First-principles data

## In$_{2}$O$_{3}$ in the amorphous state, O atom (bonded to 3 In; to 4 In without the defect; 3.49 Å from the defect) at interstitial H (charge -1; as a hydroxyl; nearest metals In at 2.5 Å, In at 2.6 Å, In at 2.8 Å, In at 2.9 Å and In at 3.3 Å)
DFT (r2SCAN) results
remark: such values missed their lab check; a learned potential made the glass; it may ionize in a larger cell; metals trap two of the electrons, and in HSE06 such forms are almost never as stable as charge +1
¹⁷O C_Q: 4.59 MHz
EFG tensor asymmetry: 0.10

## amorphous gallium zinc oxide with an atomic Ga:Zn ratio of 1:5, O atom (of a hydroxyl; neighbours Zn at 1.98 Å (which has 4 O), Zn at 2.07 Å (5 O), Zn at 2.40 Å (5 O); H at 0.977 Å; 0.98 Å from the defect) at interstitial H (charge +1; as a hydroxyl; nearest metals Zn at 2.4 Å, Zn at 2.5 Å, Zn at 2.6 Å, Zn at 2.8 Å and Zn at 2.8 Å)
LAK on r²SCAN geometries results
remark: such values missed their lab check; a learned potential made the glass; the sign means little, as η is near 1
¹⁷O C_Q: -5.42 MHz
EFG tensor asymmetry: 0.93

## amorphous indium gallium zinc oxide with an atomic ratio of In:Ga:Zn = 2:1:3, O atom (bonded to 1 In, 1 Ga and 2 Zn at 1.89 to 2.17 Å), pristine, quenched model 6
DFT (r2SCAN) results
remark: such values missed their lab check; a learned potential made the glass
¹⁷O C_Q: 1.69 MHz
EFG tensor asymmetry: 0.45

## amorphous indium gallium zinc oxide with an atomic ratio of In:Ga:Zn = 1:2:1, O atom (bonded to 3 In and 1 Ga; to 2 In and 1 Ga without the defect; 3.33 Å from the defect) at interstitial H (charge -1; as a hydroxyl; nearest metals In at 2.7 Å, In at 2.9 Å, Ga at 3.1 Å, Ga at 3.2 Å and In at 3.2 Å)
HSE06 on r²SCAN geometries results
remark: such values missed their lab check; a learned potential made the glass; metals trap two of the electrons, and in HSE06 such forms are almost never as stable as charge +1; includes a lasting rearrangement of the glass
¹⁷O C_Q: 2.65 MHz